Calculated properties

Ga6Al2P7As in P3m1 was studied in HSE06@PBE, where its calculated largest spacing between adjacent energy levels near the Fermi level equals 1.996 eV and its calculated E_gap (HOMO-LUMO) equals 1.996 eV.
A neutral sulfur vacancy (site 2 of 3) in monoclinic ordered Sb₂S₁.₅Te₁.₅ in Cm (30-atom supercell, referenced to the pure elements) was studied in PET-OMAD-S+D3(BJ) (machine-learned potential), where its E_f equals 1.7 eV.